Calculations on CaCl2-type vanadium(IV) oxide with PBE yield a formation energy of -2.37 eV atom⁻¹. Measurements on V2O4 (α, P21/c) find a formation enthalpy of -341.1 kcal/mol (298 K).
Calculations on Ga3AlP2As2 (Cm) with PET-MAD-S 1.6 (machine-learned potential) yield a formation energy of -0.52 eV atom⁻¹.
Calculations on Ni3Co4 (I4/mmm) with PBEsol yield a formation energy of 0.00 eV atom⁻¹.
Calculations on ZnTiCSe (R3m) with PBE yield a formation energy of -0.02 eV atom⁻¹.
Calculations on Ti3CN2 (C2/m) with PBEsol yield a formation energy of -1.62 eV atom⁻¹.
With PET-OMat-S+D3(BJ) (machine-learned potential), we obtain for AlB5N5Sb (Cm) a formation energy of -0.84 eV atom⁻¹.
With PBE, we obtain for Pb2HgS3 (P-3m1) a formation energy of -0.37 eV atom⁻¹.
Calculations on dialuminum tritelluride (Cc) with vdW-DF-cx (remark: doubtful: it includes the strain energy of another functional's geometry) yield a formation energy of -0.41 eV atom⁻¹. As measured, Al2Te3 (phase not stated) has a formation enthalpy of -78 kcal/mol (298 K, combustion microbomb calorimetry).